Simulation summary

LaCu2Si2 (I4/mmm), (100) surface, 6.2 Å film by GGA-PBEsol → work function 3.8 eV
orthorhombic TiW2HfO8(010) (Cmmm), 6.9 Å thin film by r²SCAN → work function 5.2 eV
beta-nickel monohydride(110), 21.1 Å thin film by GGA-PBE → work function 4.5 eV
Pd2CaAs2, (100)-oriented film, ca. 9 Å thick, in the ordered crystal's own setting, outermost As sites occupied by Sb by DFT-LDA → work function 4.5 eV
TiSeTe, I_Te center in a sheet, substituted fraction x = 1/12 by GGA-PBE (remark: doubtful) → work function 4.7 eV
NbMoS4, sheet, under -1% of biaxial strain in its plane by revPBE → work function 5.9 eV
Heusler AlMn2V(110) (Fm-3m), 8.1 Å thin film by r²SCAN (remark: doubtful) → work function 4.5 eV
tetragonal Al2Ru(100) (I4/mmm), 7.9 Å thin film by TPSS → work function 4.3 eV
L10 FeNi(110) (P4/mmm), 10.7 Å thin film by rVV10 → work function 4.8 eV
γ-CuTi(001) (P4/nmm), 5.8 Å thin film by GGA-PBEsol → work function 4.2 eV
tetragonal BiLa2(100) (I4/mmm), 6.9 Å thin film by GGA-PBEsol → work function 2.9 eV
Ti2TaSe6, P_Se center (next to 3 Ti) in a sheet, dopant: P, 5.56% by GGA-PBEsol → work function 5.1 eV
trigonal HfSeTe (P3m1), isolated sheet, 4L by vdW-DF-cx (remark: doubtful) → work function 5.0 eV
hexagonal SnAgNa2(10-10) (P6_3/mmc), 4.2 Å thin film by GGA-PBE → work function 2.9 eV
monoclinic AlBP2(010) (Cm), 5.0 Å thin film by GGA-PBEsol → work function 5.0 eV
orthorhombic NiCoGeSi(010) (Pmn2_1), 10.5 Å thin film by optB86b-vdW → work function 4.8 eV